Computed values

* W (tungsten) (space group Im3̄m, No. 229), substitutional rhenium dopant (Re_W): LAK + defect scattering theory (remark: spin-orbit coupling would change it) specific residual resistivity (dilute limit) 0.692 μΩ cm per at.%
* Nb (space group Im-3m), B on Nb's site: PBEsol + defect scattering theory specific residual resistivity (dilute limit) 5.48 μΩ cm per at.%